DFT results

compound & symmetry & case & method & density of states within about 0.2 eV of the Fermi level [states/eV per atom] \\
\hline
Ni2InSb & Pmn21 & (100) surface, 7.6 Å film & PBEsol & 0.545 \\